Calculated properties

cubic boron arsenide, Cu at the B position, net spin 1 μB at charge -1 and 0 μB at charge -2 by HSE06 -> total mass-weighted distortion ΔQ (-1/-2) 1.30 amu^½ Å, maximum displacement of any atom between the q = -1 and q = -2 geometries 0.06 Å
surface decomposition of AlH(CH2CHCH2)* to Al(CH2CHCH2)* + H* on the Al termination of Ni2Al3(10-11) by harmonic transition-state theory on r²SCAN+rVV10//rev-vdW-DF2 (remark: the same calculation in rev-vdW-DF2 missed its lab check on barriers) -> log10 of the forward rate coefficient in s⁻¹ at 200 °C 9.3, log10 of the forward rate coefficient in s⁻¹ at 300 °C 10.0, log10 of the forward rate coefficient in s⁻¹ at 400 °C 10.5, base-10 logarithm of the per-site reverse rate constant in s⁻¹ at 300 °C and unit coverages 11.3
IrCp(CO)2 adsorbed on Ir(211) precovered with 7.7 O per nm², 1.82 nm² cell by RPBE//rev-vdW-DF2 (remark: the same calculation in rev-vdW-DF2 missed its lab check on clean surfaces; an adsorbed state may be short-lived; an adsorbate's ring lies on the surface, and has nearly left its metal; a pose with a barely broken bond is lower; it may split as it lands) -> ΔΔE_ads vs. clean surface (positive = weaker binding) 3.41 eV
zircon-type hafnium orthosilicate, K_{i} diffusion, path: the lowest for long-range travel along one line, charge +1 by PBEsol (remark: not checked against measurements) -> lowest principal component of the activation elastic dipole tensor, transition state minus the orientation average of the ground state (positive if the crystal expands) -2.3 eV, intermediate principal component of the activation elastic dipole, saddle point minus orientation-averaged ground state (positive if it expands the crystal) 0.7 eV, maximum eigenvalue of the elastic dipole difference P_saddle − ⟨P_gs⟩, with ⟨ ⟩ the average over orientations (positive = expansive) 4.2 eV